DFT results

Within MS-PBEl, WCo3Al2 [No. 123] is found to have a cell volume per atom of 11.8 Å³/atom.

Within AM05, Mo2CuRh [No. 25] is found to have a calculated E_gap of 0.00 eV.

Sr2MnSnO6 [I4/m] (-1.2% biaxial strain in the (001) plane) was studied in HSE, where its maximum spin magnetic moment on a single atom equals 2.711 μ_B, its strain energy per atom equals 3.612 meV per atom and its average in-plane stress (tensile positive) equals -4.070 GPa.

Within HSE, Mo5Al [No. 65] (on the lattice of Nb5Al) is found to have an electronic DOS in a window of about ±0.2 eV centered on the Fermi energy of 0.754 states/eV per atom.

Mn2AlPb [No. 107] was studied in GGA-PBEsol, where its incompressibility equals 125 GPa.

HfWSi2C4 [No. 156] was studied in HSE, where its E_form equals 0.12 eV per atom.

SnGe2C [No. 160] was studied in vdW-DF-cx, where its electronic DOS in a window of about ±0.2 eV centered on the Fermi energy equals 0.088 states/eV per atom.

CsHI2 [No. 15] was studied in r²SCAN+rVV10, where its a-axis length equals 11.84 Å, its unit-cell parameter b equals 6.147 Å, its unit-cell parameter c equals 11.23 Å, its crystal density equals 3.579 g cm⁻³, its ⟨dNN⟩ equals 2.276 Å and its conventional unit cell angle β equals 118.3 °.

CdZnOS [No. 129] was studied in WC (remark: doubtful: it includes the strain energy of another functional's geometry), where its E_form equals -0.78 eV per atom.

Within SevenNet-l3i5 (machine-learned potential), LaGaOTe2 [No. 29] is found to have a lowest optical-branch frequency at the BZ center (negative for an imaginary mode) of 27.17 cm-1.

TiSn3O8 [No. 21] was studied in r²SCAN, where its cell volume per atom equals 13.1 Å³/atom.

Within GGA-PBEsol, CrN (chromium mononitride) [No. 189] is found to have a lowest optical-branch frequency at the BZ center (negative for an imaginary mode) of 152.4 cm-1.

Ca3SrTaNbO9 [No. 156] was studied in AM05, where its E_form equals -2.94 eV per atom.

Pb2HgSnS4 [No. 25] was studied in PET-MAD-S 1.6 (machine-learned potential) (remark: without LO-TO splitting), where its maximum zone-center phonon frequency (no LO-TO splitting) equals 225 cm-1.

RbGaTe2 [No. 140] was studied in BEEF-vdW, where its calculated lowest direct bandgap equals 1.092 eV.

Sr2Ga2Si2PN5 [No. 1] (on the lattice of Sr2Al2Si2PN5) was studied in HSE, where its calculated lowest direct bandgap equals 3.665 eV.

BaPt2P4 [No. 71] was studied in HSE (remark: without LO-TO splitting), where its maximum zone-center phonon frequency (no LO-TO splitting) equals 496 cm-1.

Within r²SCAN, ZrCoGe2Si2 [No. 160] is found to have a crystal density of 5.979 g cm⁻³, a ⟨dNN⟩ of 2.389 Å, an a-axis length of 3.732 Å, a unit-cell parameter c of 24.29 Å and a mean distance d_avg of the 8 nearest atoms from the Zr site of 2.838 Å.

Within GGA-PBEsol, CsPbBiI6 [P312] is found to have an elastic Debye temperature θD of 59.02 K.

Zn2Cd2Se2TeS [P1] was studied in HISS, where its cell volume per atom equals 25.9 Å³/atom.

Within r²SCAN, Hf2Zr3Zn [P4/mmm] is found to have a ρλ along the c-axis of 17.69 10⁻¹⁶ Ω m².

Within r²SCAN, Cu2SiSe3 [No. 44] (on the lattice of Cu2SiS3) is found to have a ⟨dNN⟩ of 2.212 Å and a mean distance d_avg of the 4 nearest atoms from the Se site of 2.249 Å.

CdSnZn2Te4 [No. 82] was studied in vdW-DF2, where its hole eff. mass (directional harmonic avg.) equals 0.580 m_e.

Within GGA-PBEsol, InAl2NAs2 [No. 119] (+1% biaxial strain in the (001) plane) is found to have a lowest optical-branch frequency at the BZ center (negative for an imaginary mode) of 54.72 cm-1.